Calculations on the gas-phase dissociation InMe2(CH2tBu) → InMe2 + CH2tBu with ωB97M-V//ωB97X-D3(BJ) (remark: not checked against measurements) yield a bond dissociation energy at 0 K of 2.65 eV. With rev-vdW-DF2, we obtain for SiH2(ads) on clean Mo(110) (non-dissociative adsorption, θ = 0.89 nm⁻²) (remark: the same calculation in r2SCAN+rVV10 missed its lab check; at best metastable, as a reacted form is lower in r2SCAN+rVV10) an adsorption energy (negative if bound) of -4.35 eV. With scalar-relativistic LDA, we obtain for the S–Xe pair (neutral atoms, isolated) (most stable electronic state found, E = 0 for the dissociated atoms) (remark: not checked against measurements) an interaction energy (0.25 Å apart) of 8978.4 eV, an interaction energy (0.3 Å apart) of 5981.5 eV, an interaction energy (0.35 Å apart) of 4050.3 eV, an interaction energy (0.4 Å apart) of 2839.3 eV, an interaction energy (0.45 Å apart) of 2063.0 eV and an interaction energy (0.5 Å apart) of 1548.2 eV. With CCSD(T)//ωB97X-D3(BJ), we obtain for the gas-phase protolysis MoO2Br2 + N2H4 → MoO2(NH2NH)Br + HBr (remark: the same calculation in ωB97M-V missed its lab check on activation energies; its basis overbinds saddles with such heavy atoms, so the barrier is probably too low) a transition-state enthalpy at 298 K (relative to the separated reactants, singlet path, step 1 of 2) of 6.7 kJ/mol. With PBE0-D3(BJ)//ωB97X-D3(BJ), we obtain for gaseous CH2SiMe3 (name: trimethylsilylmethyl radical) (remark: this method's mean absolute error is over its lab check's limit) an adiabatic electron affinity of 0.72 eV. With transition-state theory on r2SCAN+rVV10, we obtain for the reaction Si-C + CH3OH → Si-OCH3 + H-C of one molecule with one Si-C bond in hydrogenated a-SiCN containing 39 atom % H (Si36N22C28H54 supercell) (at one 1.92 Å Si–C linkage selected for a low-energy saddle point, target Si bonded to 2 N and 2 C, leaving C to 1 H and 3 Si, with Si–C–X angles of 93°, 102° and 146°) (remark: not checked against measurements; the glass is a bond-switching model; no tunnelling or back reaction) a log10 of the prefactor in s⁻¹ (including the zero-point term, 25 °C) of 12.9, a log10 of the rate constant in s⁻¹ (once the molecule is beside the bond, 400 °C) of 4.8, a log10 of the rate per bond in s⁻¹ (in equilibrium with the gas at 1 bar, 400 °C) of 2.2, a log10 of the prefactor in s⁻¹ (including the zero-point term, 400 °C) of 11.8, a log10 of the rate constant in s⁻¹ (once the molecule is beside the bond, 900 °C) of 7.5 and a log10 of the rate per bond in s⁻¹ (in equilibrium with the gas at 1 bar, 900 °C) of 3.4. With r²SCAN, we obtain for an O atom (bonded to 2 Ga and 1 Zn at 1.86 to 2.13 Å) in amorphous In-Ga-Zn oxide (In:Ga:Zn = 2:2:1) (defect-free, quenched sample 2) (remark: such values missed their lab check; a learned potential made the glass) a quadrupole coupling C_Q of ¹⁷O of 4.67 MHz and a field-gradient asymmetry η of 0.57. Calculations on SnO2:F (P42/mnm, 1.04% of O sites, [F] = 5.7×10²⁰ cm⁻³) (regularly spaced neutral dopants, constrained to the pristine r2SCAN cell, no SO coupling) with r²SCAN (remark: not checked against measurements) yield a band velocity relative to the undoped band's (corrected for the array's band folding, at the Fermi surface) of 1, a spectral weight kept by the unfolded band (at the Fermi surface) of 99 %, a share of the band on F (at the Fermi surface) of 0.4 % and a share of the band on the replaced atom before doping (at the Fermi surface) of 0.5 %. Calculations on the gas-phase dissociative electron attachment e⁻ + SiMeI3 → SiMeI2 + I⁻ with r2SCAN-D4//ωB97X-D3(BJ) (remark: not checked against measurements) yield a thermochemical threshold energy at 0 K of -0.08 eV. Calculations on N-substituted 4H-SiC (P63mc, 6.25% of Si atoms replaced, dopant density 3.0×10²¹ cm⁻³) (periodic neutral impurity centers of C1h symmetry, pseudo-cubic site with a first shell of 4 C, pristine r2SCAN lattice vectors, non-SOC calculation) with HSE06 on r2SCAN geometries (remark: not checked against measurements; another form is close in energy, and other methods may prefer it) yield a calculated gap between the doped cell's filled and empty bands (at the sampled k-points) of 0.745 eV. With transition-state theory on ωB97M-V//r2SCAN+rVV10, we obtain for the reaction O-H* + Ru(dmpd)2 → O-Ru(dmpd)* + Hdmpd (Ru(dmpd)2 = bis(2,4-dimethylpentadienyl)ruthenium) at a full inhibitor layer of (dimethylamino)trimethylsilane (bound by SiMe3(NMe2) + H* → SiC3H9* + C2H7N; 2.8 per nm²), less one molecule per cell, on amorphous SiO2 with 4.1 OH/nm² (1.45 nm² supercell, gas pressure 10 Pa) (remark: not checked against measurements; one patch of a glass that a learned potential made; the slab has a lower form; with estimated vibrations) a log10 of the net rate per site in s⁻¹, ignoring competing reactions (150 °C) of -8.3, a log10 of the net rate per site in s⁻¹, ignoring competing reactions (250 °C) of -6.9 and a log10 of the net rate per site in s⁻¹, ignoring competing reactions (350 °C) of -6.0. Calculations on an adsorbed layer of hydrogen atoms on the Si termination of C49-TiSi2(021) (lattice constants a < c < b) (periodic surface cell of 1.36 square nanometres) with rev-vdW-DF2 (remark: not checked against measurements) yield a mean formation energy per adsorbate (0.7 per nm², against H2(g)) of -0.41 eV, a mean formation energy per adsorbate (2.2 per nm², against H2(g)) of -0.39 eV, a mean formation energy per adsorbate (3.7 per nm², against H2(g)) of -0.36 eV, a mean formation energy per adsorbate (11.1 per nm², against H2(g)) of -0.22 eV, a mean formation energy per adsorbate (13.3 per nm², against H2(g)) of -0.21 eV and a mean formation energy per adsorbate (14.7 per nm², against H2(g)) of -0.20 eV.